We ran r²SCAN ΔSCF on r²SCAN+rVV10 geometries on a surface O atom (bonded to 2 H and Zn; donating 2 H bonds to O; 0.6 Å above the adsorbate-free surface's top heavy atom) beside reacted HCOOH (split into OH (on Zn) and CHO (on O and Zn)) on hydroxylated wurtzite ZnO(0001) (5.6 bridging OH/nm²) (surface concentration Γ = 0.92 nm⁻²) (remark: the slab has an unscreened polarization field; other products may be lower) and found that its final-state contribution to the O 1s core-level shift relative to the substrate peak is 1.84 eV.